{"formula": "bare TiN(100)", "case": "reaction [C8H17S]* + Ru(EtCp)2 → EtCp* + [C8H17S]Ru(EtCp) (Ru(EtCp)2 = bis(ethylcyclopentadienyl)ruthenium) at a full inhibitor layer of 1-octanethiol (bound by OctSH → C8H17S* + ½ H2; 5.6 per nm²), 1.78 nm² cell, gas at 10 Pa", "xc": "transition-state theory on r2SCAN+rVV10", "remark": "not checked against measurements; from a constrained structure, not a true saddle; its electronic state is in doubt; the final products' energy is unknown; with estimated vibrations", "log10 of the net rate per site in s⁻¹ at 150 °C, ignoring competing reactions": -150.2, "log10 of the net rate per site in s⁻¹ at 250 °C, ignoring competing reactions": -121.7, "log10 of the net rate per site in s⁻¹ at 350 °C, ignoring competing reactions": -102.3}
{"formula": "amorphous HfO2 with 6.7 OH per nm²", "case": "reaction O-H* + HfCp(NMe2)3 → O-Hf(C5H5)(NMe2)2* + HNMe2 (HfCp(NMe2)3 = (cyclopentadienyl)tris(dimethylamido)hafnium) at a full inhibitor layer of octylphosphonic acid (bound by OctPO3H2 + OH* → PC8H17O3* + H* + H2O; 5.0 per nm²), 1.19 nm² cell, gas at 10 Pa", "xc": "transition-state theory on optB88-vdW//r2SCAN+rVV10", "remark": "not checked against measurements; a structure isn't fully relaxed; from a constrained structure, not a true saddle; one patch of a glass that a learned potential made; the final products' energy is unknown; the reference layer relaxed to a lower form; with estimated vibrations", "log10 of the net rate per site in s⁻¹ at 150 °C, ignoring competing reactions": -218.9, "log10 of the net rate per site in s⁻¹ at 250 °C, ignoring competing reactions": -178.4, "log10 of the net rate per site in s⁻¹ at 350 °C, ignoring competing reactions": -151.0}
{"formula": "Cl-terminated α-cristobalite SiO2(101) (4.9 Cl/nm²)", "case": "reaction MoOCl4 → MoOCl4(Cl)* (in which the surface's Si-Cl bond parts, with what it took from the surface in brackets), 1.63 nm² surface unit cell, gas-phase pressure of 10 Pa", "xc": "transition-state theory on r2SCAN+rVV10", "remark": "this method missed its lab check on sticking probabilities; the product can fall back, so it assumes a further step that takes 1 s", "log10 of the net rate per site in s⁻¹ at 150 °C, ignoring competing reactions": -13.4, "log10 of the net rate per site in s⁻¹ at 250 °C, ignoring competing reactions": -12.7, "log10 of the net rate per site in s⁻¹ at 350 °C, ignoring competing reactions": -12.8, "log10 of the net rate per site in s⁻¹ at 450 °C, ignoring competing reactions": -12.9}
{"formula": "amorphous MoO3 with 4.1 OH/nm² (model of the native oxide on Mo)", "case": "reaction O-H* + Ru(tmm)(CO)3 → O-Ru(CO)3(tmm·H)* (Ru(tmm)(CO)3 = tricarbonyl(trimethylenemethane)ruthenium) at a full inhibitor layer of butanethiol (bound by BuSH + OH* → C4H9S* + H2O; 4.1 per nm²), less one molecule per cell,, 1.46 nm² surface unit cell, gas-phase pressure of 10 Pa", "xc": "transition-state theory on rev-vdW-DF2//r2SCAN+rVV10", "remark": "not checked against measurements; from a constrained structure, not a true saddle; one patch of a glass that a learned potential made; the product can fall back, so it assumes a further step that takes 1 s; with estimated vibrations", "log10 of the net rate per site in s⁻¹ at 150 °C, ignoring competing reactions": -13.9, "log10 of the net rate per site in s⁻¹ at 250 °C, ignoring competing reactions": -12.3, "log10 of the net rate per site in s⁻¹ at 350 °C, ignoring competing reactions": -12.4}
{"formula": "bare Cu(111) surface", "case": "reaction HfCp(OMe)3 → Hf(OMe)3* + C5H5* (HfCp(OMe)3 = (cyclopentadienyl)trimethoxohafnium) at a full inhibitor layer of aniline (bound by aniline → C6H6N* + ½ H2; 5.4 per nm²), less one molecule per cell,, 1.48 nm² surface unit cell, gas-phase pressure of 10 Pa", "xc": "transition-state theory on rev-vdW-DF2//r2SCAN+rVV10", "remark": "not checked against measurements; from a constrained structure, not a true saddle; the product can fall back, so it assumes a further step that takes 1 s; the top may be a constrained point on the way into the layer; with estimated vibrations", "log10 of the net rate per site in s⁻¹ at 150 °C, ignoring competing reactions": -23.7, "log10 of the net rate per site in s⁻¹ at 250 °C, ignoring competing reactions": -21.8, "log10 of the net rate per site in s⁻¹ at 350 °C, ignoring competing reactions": -20.4}
{"formula": "bare W(110)", "case": "reaction MoCp2H2 → C10H11Mo* + H* (by C-H scission; MoCp2H2 = bis(cyclopentadienyl)dihydridomolybdenum) at a full inhibitor layer of butanethiol (bound by BuSH → C4H9S* + ½ H2; 6.1 per nm²), 1.48 nm² cell, gas at 10 Pa", "xc": "transition-state theory on r2SCAN+rVV10", "remark": "not checked against measurements; from a constrained structure, not a true saddle; the final products' energy is unknown; with estimated vibrations", "log10 of the net rate per site in s⁻¹ at 150 °C, ignoring competing reactions": -65.8, "log10 of the net rate per site in s⁻¹ at 250 °C, ignoring competing reactions": -53.4, "log10 of the net rate per site in s⁻¹ at 350 °C, ignoring competing reactions": -44.9}
{"formula": "wurtzite CoO(0001) with 5.7 bridging OH per nm² (a model of native cobalt oxide)", "case": "reaction Ru(EtCp)2 → C14H17Ru* + H* (by C-H scission, and then H2O leaves to the gas; Ru(EtCp)2 = bis(ethylcyclopentadienyl)ruthenium) at a full inhibitor layer of 3-hexyne (bound by hexyne + H* → C6H11*; 2.8 per nm²), less one molecule per cell,, 1.40 nm² surface unit cell, gas-phase pressure of 10 Pa", "xc": "transition-state theory on optB88-vdW//r2SCAN+rVV10", "remark": "not checked against measurements; this method nearly closes the oxide's gap; with estimated vibrations", "log10 of the net rate per site in s⁻¹ at 150 °C, ignoring competing reactions": -7.1, "log10 of the net rate per site in s⁻¹ at 250 °C, ignoring competing reactions": -5.3, "log10 of the net rate per site in s⁻¹ at 350 °C, ignoring competing reactions": -4.4}
{"formula": "bare Ir(111)", "case": "reaction Ru(tmm)(CO)3 → C7H5O3Ru* + H* (by C-H scission; Ru(tmm)(CO)3 = tricarbonyl(trimethylenemethane)ruthenium) at a full inhibitor layer of aniline (bound by aniline → aniline*; 1.3 per nm²), less one molecule per cell,, 1.59 nm² cell, gas at 10 Pa", "xc": "transition-state theory on rev-vdW-DF2//r2SCAN+rVV10", "remark": "not checked against measurements; assumes that the H is carried off; with estimated vibrations", "log10 of the net rate per site in s⁻¹ at 150 °C, ignoring competing reactions": 4.2, "log10 of the net rate per site in s⁻¹ at 250 °C, ignoring competing reactions": 4.2, "log10 of the net rate per site in s⁻¹ at 350 °C, ignoring competing reactions": 4.1}